First-principles data

compound; symmetry; system; method; result
Zr12In3Ga; P4/mmm, tetragonal; neutral vacant Zr site (site 2 of 5), calculated in a cell of 32 atoms; HISS; electronic DOS in a window of about ±0.4 eV centered on the Fermi energy 0.709 states/eV per atom
MnPd2Sn; Fm-3m; Pb substituting for Sn, 1 in 8; optPBE-vdW; "electronic DOS in a window of about ±0.4 eV centered on the Fermi energy 0.502 states/eV per atom; spin polarization P close to the Fermi level -22.86 %; net spin magnetisation per cell 32.89 Bohr magnetons; highest spin magnetic moment among all atomic sites 3.874 Bohr magnetons"